Simulation summary

* (1 0 0) samarium oxyfluoride surface (Pnma), 6.1 Å thick: PBEsol net magnetic moment μ 1.67 μB/atom
* (0 0 1) scheelite-type calcium molybdate surface (I4$_{1}$/a), 11.3 Å thick: PBEsol E$_{surf}$ 0.47 J/m²
* tetragonal silicon disulfide: HSE06 computed largest eigenvalue gap in the neighborhood of the Fermi level 4.304 eV, computed HOMO-LUMO gap 4.304 eV
* Bi2Sb4S3Te6 (Cm): HSE06+D3 V/N 30.6 A^3/atom
* ordered In$_{0.25}$Ga$_{0.75}$As$_{0.5}$Sb$_{0.5}$ (Cm): GAM formation energy from the elements -0.18 eV atom⁻¹
* NbIr (P4/mmm), Na substituting for Ir, 1 in 16: r2SCAN DOS within ~0.4 eV of E$_{F}$ 0.719 states/eV per atom
* (0 1 0) Se1 Te1 surface (P2$_{1}$2$_{1}$2$_{1}$), 6.6 Å thick: PBEsol+D3(BJ) CBM depth below vacuum 3.96 eV
* Ag2 Br6 Ir1 (R-3): LDA DOS within ~0.4 eV of E$_{F}$ 0.806 states/eV per atom